DFT results

LaPt3Be2 (P6/mmm) / DFT-PBEsol / total magnetic moment per atom: 0.00 μ_B/atom
La5Al3Ti3O18 (P-1) / DFT-HSE06 / formation energy per atom: -3.42 eV/atom
HfTaNbC₃ (hafnium tantalum niobium carbide) (C2/m, no. 12) / DFT-r2SCAN / elastic shear modulus: 218 GPa / Young's modulus E: 526 GPa
Pd₅Se₄ (palladium selenide) (P2₁/c, no. 14) / DFT-r2SCAN / bulk modulus B0: 110 GPa